Simulation summary

[r2SCAN] YZr3N4 (Cmmm), rich: N: surface energy of the most stable facet and termination in the N-rich limit = 1.28 J/m2, work function Φ for the most stable facet and termination at the N-rich limit = 1.56 eV